the gas-phase ion-pair formation e⁻ + AlMe(OMe)2 → AlMe(OMe)⁺ + OCH3⁻ + e⁻ | r²SCAN-D4//ωB97X-D3(BJ) (remark: not checked against measurements) | thermochemical reaction threshold ΔE(0 K): 9.76 eV
the gas-phase dissociative ionization e⁻ + PdOF → PdO + F⁺ + 2 e⁻ | CCSD(T)//ωB97X-D3(BJ) (remark: not checked against measurements) | thermochemical reaction threshold ΔE(0 K): 21.24 eV
reaction ZnH(NiPr$_2$)(g) + e⁻ → ZnH⁺(g) + NiPr$_2$(g) + 2e⁻ | ωB97M-V//ωB97X-D3(BJ) (remark: not checked against measurements) | thermochemical reaction threshold ΔE(0 K): 10.91 eV
dissociative electron attachment to gas-phase W(CO)$_4$(PH$_3$) producing W(CO)$_4$⁻ and PH$_3$ | B2GP-PLYP-D3(BJ)//ωB97X-D3(BJ) (remark: not checked against measurements) | thermochemical reaction threshold ΔE(0 K): -0.19 eV